Computed values

Task: estimate the r2SCAN+rVV10 result for FeAlSb<sub>6</sub> (space group No. 12).
Answer: magnitude of the Fe spin magnetic moment with spin-orbit coupling 1.41 Bohr magnetons

Task: estimate the DFT-r2SCAN result for YCu<sub>3</sub>P<sub>2</sub> (space group No. 164).
Answer: calculated density 6.35 g/cc